DFT results

Task: estimate the HISS result for Ag2CdSeSiTe3 (Cm) (ε_biax = -3.6% in the (100) plane) (remark: without LO-TO splitting).
Answer: highest zone-center phonon 420 cm⁻¹